Calculated properties

Q: What does PET-MAD-S 1.6 (machine-learned potential) give for YRu2Ga3 in P6/mmm?
A: The V/N is 17.0 A^3/atom.

Task: estimate the PBE0 result for Mg2Zn3SSe4 in R3m (-1.6% biaxial strain in the (10-10) plane).
Answer: V/N 23.2 A^3/atom

Q: What does HSE06 give for Al2PAs in No. 156 (-1.2% isotropic strain within the (0001) plane)?
A: The V/N is 21.2 A^3/atom.

Q: What does PBEsol give for GaAl3N4 in P-43m (at 10 GPa)?
A: The V/N is 10.2 A^3/atom.